First-principles data

an N dangling bond (backed by two Ga and one Al) with added F near the interface of Si3N4 on the polar faces of Al0.25Ga0.75N, 1.1 Å into the Al0.25Ga0.75N from interface 2, the N face, (000-1), of Al0.25Ga0.75N against Si3N4
functional: DFT-HSE06
remark: one site in one model; this method missed its lab check
Fermi contact coupling of 14N at the atom carrying the most spin, charge state +1: 20.1 MHz

Si0.5Ge0.5(100)-(2×1), with one Cl on each dimer atom, etch step Cl2(g) → Cl (held as an anion, near the surface but with no covalent bond to it) + Cl (on the site's own Ge and its neighbour Si), with the surface's Ge-Si (the named bond) parted (the first reaction of Cl2 near the Ge-Si dimer bond of (*Si)2(*SiCl)GeCl), near the site: one Si atom starts bonded to Cl at 2.04, Ge at 2.38, Ge at 2.39, Ge at 2.46 Å, 1.22 nm² cell
functional: HSE06-D3(BJ)//r²SCAN+rVV10
remark: r2SCAN+rVV10 missed its lab check on barriers; another bond may react more easily; one random arrangement of the alloy
activation energy E_a, referenced to the adsorbed state: 0.69 eV
transition state energy with respect to the separated reactants: 0.48 eV
reverse reaction barrier: 0.50 eV
overall energy barrier (largest energy rise from any state to any later state): 0.69 eV